DFT results

Fe substituting for Ir (FeIr) (site 1 of 2) in scandium iridium rhodium boride (Sc2Ir3Rh3B4) (#10) (1 out of 6) was studied in HISS, where its density of states within about 0.4 eV of the Fermi level equals 0.121 states/eV per atom.

A neutral missing Hf atom (VHf) in intermetallic HfZrAg (#129) (24-atom host supercell, chemical potentials taken from the elemental phases) was studied in WC (remark: doubtful: it includes the strain energy of another functional's geometry), where its formation energy equals 2.9 eV.

A (001) thin film of calcium tin nitride (Ca4Sn2N) (thickness: approx. 7 Å, indexing: ordered cell, substitution: Cd for outermost Ca) was studied in LDA, where its density of states within about 0.2 eV of the Fermi level equals 0.372 states/eV per atom.

Within GGA-PBEsol, a neutral missing F atom (VF) (site 1 of 3) in cesium tin fluoride (CsSnF3) (#62) (supercell of 40 atoms) (remark: doubtful: the moment doesn't fit the electron count, so bands are partly filled on this k-mesh) is found to have a net spin moment of the cell of 0.556 μB and a largest spin moment on one atom of 0.026 μB.